When Co5Al (space group P-62m) (-2% biaxial strain in the (0001) plane) is calculated with DFT (PBEsol), the volume is 10.4 Å^3/atom.
We ran MACE-MPA-0 (machine-learned potential) on monoclinic NiCo4Ru3 (space group #6) and found that its volume is 12.2 Å^3/atom.